Simulation summary

| Crystal | Space group | System | Functional | Result |
|---|---|---|---|---|
| TiCaO2Se | Amm2 | under 10 GPa pressure | vdW-DF-cx | theoretical smallest direct gap 1.866 eV |
| HfTi2 | C2/m | +2.4% uniaxial strain along [001] | DFT-PBE | a 10.87 Å; lattice constant b 3.040 Å; cell length c 7.239 Å; mass density 7.858 g/cm3; average distance from each atom to its closest neighbor 2.911 Å; smallest first-neighbour distance of hafnium 2.929 Å |